| Compound | Space group | System | Theory | Remark | Result |
|---|---|---|---|---|---|
| isolated Ag atom on defective free-standing ML 1H-MoSe₂ (one V_Se, upper Se sublayer) | - | activated state for permeation through the membrane | r2SCAN+rVV10 | - | Δz from the sheet mid-plane (positive upward) -2.08 Å; net Bader charge of Ag 0.20 e; Ag magnetic moment (Hirshfeld) 0.01 μ_B; total spin moment of the cell 1 μ_B; minimum Ag–Se separation 2.38 Å; minimum Ag–Mo separation 2.77 Å |
| gas-phase reaction H2O + cyclo[OSiH2OSiH2OSiH2OSiH2] → HOSiH2OSiH2OSiH2OSiH2OH | - | second reactant: a molecular model of a siloxane ring of four Si; surface modeled: silica | transition-state theory with Eckart tunneling on PBE0-D3(BJ)//ωB97X-D3(BJ) | not checked against measurements | log10 k_HPL at 100 °C (k in cm³/molecule/s) -27.9; log10 k_HPL at 200 °C (k in cm³/molecule/s) -24.9; log10 k_HPL at 300 °C (k in cm³/molecule/s) -22.8; log10 k_HPL at 400 °C (k in cm³/molecule/s) -21.3 |
| HfZrO4 | Pc | Pt on Hf's site, net spin 0 μB at charge -2 and 1 μB at charge -3, in a metastable form at charge -3 | DFT-r2SCAN | one charge is never the lowest (negative U); the host also self-traps holes; such barriers missed their lab check, and real ones can be far lower | hole capture barrier E_b (classical, CCD, initial charge state q = -3) 1.55 eV |
| H-passivated Si(100)-2×1 with each dimer atom bonded to one H | - | reaction Si-H* + Ru(EtCp)(dmpd) → Si-Ru(EtCp)* + Hdmpd (Ru(EtCp)(dmpd) = (2,4-dimethylpentadienyl)(ethylcyclopentadienyl)ruthenium), slab cell with a surface area of 1.18 nm² | rev-vdW-DF2//r2SCAN+rVV10 | r2SCAN+rVV10 missed its lab check on barriers; crowded by its periodic images | activation barrier relative to the adsorbed state 1.55 eV; transition-state energy relative to the separated reactants 0.93 eV |
| Al₃YN₄ | Cm | Ta_Al center, chemically ordered alloy, 2a site, 4 N neighbors, mean bond length 1.95 Å | r2SCAN with HSE06 band edges | - | highest stable charge state 2 e; lowest stable charge state q 0.00 e |
| monoclinic ZrO₂ | - | Pd_Zr center, charge 0, atom: O with 1 Pd at 1.96 Å and 2 Zr at 2.09 to 2.12 Å, 2.0 Å from the defect | DFT-r2SCAN | - | ground-state Bader charge of O -1.07 e; defect-induced change in the Bader charge on oxygen 0.23 e |
| amorphous TiO2 with 4.1 OH per nm² | - | reaction MoCl5 → MoCl4* + Cl* at a full inhibitor layer of bis(dimethylamino)dimethylsilane (bound by SiMe2(NMe2)2 + H* → SiC4H12N* + C2H7N; 2.0 per nm²), less one molecule per cell,, 1.46 nm² cell | rev-vdW-DF2//r2SCAN+rVV10 | not checked against measurements; from a constrained structure, not a true saddle; one patch of a glass that a learned potential made | transition-state energy relative to the separated reactants -0.95 eV; activation barrier relative to the adsorbed state 0.32 eV; E_TS(inhibited) − E_TS(uninhibited), each at its best site 0.16 eV |
| breakdown of COH already adsorbed on iridium (211) into OH* and adsorbed C | - | - | harmonic transition-state theory on optB88-vdW//rev-vdW-DF2 | the same calculation in rev-vdW-DF2 missed its lab check on barriers | log10(k_f/s⁻¹) at 200 °C -1.4; log10(k_f/s⁻¹) at 300 °C 1.1; log10(k_f/s⁻¹) at 400 °C 2.8; log₁₀(k_−1/s⁻¹), reverse step, per site with θ = 1 for each reacting adsorbate, T = 300 °C 0.5 |
| the gas-phase dissociative electron attachment e⁻ + AlMe2(OPh) → AlMe(OPh) + CH3⁻ | - | - | PBE0-D3(BJ)//ωB97X-D3(BJ) | not checked against measurements | thermodynamic threshold energy at 0 K 3.48 eV |
| hydrogen interstitial in low-density a-InGaZnO₄ with a density of 5.24 g cm⁻³ | - | 168-atom supercell, sample 7, E_F at the CBM, referenced to ½H₂ | DFT-HSE06 | a learned potential made the glass; the activation energy is too high, to judge by measurements | ΔE_f(min) + ΔE_m(long-range) for charge state +1 0.34 eV |
| clean Ru(0001) | - | reaction toluidine → C7H8N* + H* (by C-H scission; toluidine = p-toluidine), 1.01 nm² supercell, gas pressure 10 Pa | transition-state theory on r2SCAN+rVV10 | this method missed its lab check on sticking probabilities; assumes that the H is carried off | log10 of the net turnover frequency in s⁻¹ at 150 °C, neglecting competing reactions 4.2; log10 of the net turnover frequency in s⁻¹ at 250 °C, neglecting competing reactions 4.3; log10 of the net turnover frequency in s⁻¹ at 350 °C, neglecting competing reactions 4.3; log10 of the net turnover frequency in s⁻¹ at 450 °C, neglecting competing reactions 4.3 |
| AlNi | Pm3̄m | N_Ni–O_Ni defect pair, with both N and O off-center,, CsCl prototype, 108-site cell, d(N–O) = 4.30 Å vs 4.96 Å between their ideal sites, no host neighbors in common, coordination 4 Al + 1 Ni for N and 3 Al + 1 Ni for O | DFT-r2SCAN | - | nearest O–Al separation 1.88 Å; off-centre shift of oxygen relative to its lattice site 1.18 Å |